Calculated properties

Within dielectric-dependent PBE0, a-Sr0.7Al0.3O0.84N0.21 on top of 4H-SiC (remark: a learned potential made the glass) is found to have a calculated insulator gap of 3.107 eV.
Within r2SCAN+rVV10, Pm-3m ZrRh3 (110)/Pm-3m LaAlO3 (110) is found to have a shortest distance across of 2.06 Å and an interface dipole of 0.19 eV.
Within r2SCAN with HSE06 band edges, Nb3Ga2 on Si(111) (remark: this method failed its lab check) is found to have an electron barrier of 0.39 eV and a hole barrier of 0.73 eV.
Within r2SCAN with HSE06 band edges, a largely disordered AlNi gate on a-ZrO2, with 2 interfacial O atoms per nm² (remark: a learned potential made the glass; doubtful) is found to have a hole barrier of 4.134 eV.